Calculated properties

* reaction O2* → 2 O* on Ru(0001) precovered with 2.9 tmm per nm², 1.02 nm² cell, tmm: trimethylenemethane: rev-vdW-DF2 (remark: this method missed its lab check on clean surfaces' barriers; no saddle, as the path falls straight to the products; the top lies below the separated reactants or products) E_max(proposed path) − E(separately adsorbed products) 3.44 eV